Simulation summary

When cubic TaRuAs (#216) is calculated with PBEsol, the mass per unit volume is 11.51 g/cm³.
When orthorhombic germanium diarsenide (#26) is calculated with optB86b-vdW, the mass per unit volume is 4.92 g/cm³ and the energy above the lowest-energy combination of other phases is 16 meV/atom.